{"formula": "a bilayer of WSiGeN4 (N-Si-N-W-N-Ge-N from the bottom) sliding from AbBcBbA BcCaCcB to AbBcBbA CaAbAaC stacking", "case": "sites lettered from the bottom, anions in capitals", "xc": "r²SCAN+rVV10", "remark": "not checked against measurements", "sliding barrier (out of AbBcBbA BcCaCcB stacking) [meV per unit cell]": 12.60, "peak interlayer shear stress (out of AbBcBbA CaAbAaC stacking) [MPa]": 667}
{"formula": "parallel-aligned 2L GaSe under interlayer sliding from AbbA-BccB to AbbA-CaaC stacking", "case": "under a vertical pressure of 8 GPa, sites lettered from the bottom, anions in capitals", "xc": "rev-vdW-DF2", "remark": "not checked against measurements; sensitive to the choice of valence shells", "sliding barrier [meV per unit cell]": 85.06, "sliding barrier per area [meV/Å²]": 6.864, "peak interlayer shear stress [MPa]": 1571}